Pb₅Se₂Te₃(100) slab (Immm, no. 71), 8.9 Å thick film | r²SCAN+rVV10 (remark: doubtful: the cells may differ in a second way, such as a distortion that only some of them made, so their differences needn't come from the stated change) | calculated band gap 1.04 eV